First-principles data

compound; symmetry; method; orbital magnetic moment of manganese with spins along the a axis [Bohr magnetons]; μ_orb of Mn (spins ∥ b) [Bohr magnetons]
MnPd3O6; Cmmm; r2SCAN with spin–orbit coupling; -0.003; -0.001